{"formula": "TaPd5Al4(101) surface", "sg": "No. 123", "case": "t_film = 5.8 Å", "xc": "HSE06", "remark": "doubtful: it includes the strain energy of another functional's geometry", "specific surface energy [J/m^2]": 1.89}
{"formula": "MgCd2STe2(11-20) surface", "sg": "No. 156", "case": "t_film = 11.0 Å", "xc": "HSEsol", "remark": "doubtful: it includes the strain energy of another functional's geometry", "specific surface energy [J/m^2]": 0.29}
{"formula": "TiCoP(010) surface", "sg": "No. 62", "case": "t_film = 7.0 Å", "xc": "PBEsol+DMFT", "calculated electronic band gap [eV]": 0.00}
{"formula": "TiIrSi", "sg": "No. 157", "case": "substitutional manganese on the titanium site, 1 out of 9", "xc": "PBEsol", "substitution energy E_sub [eV]": 1.74}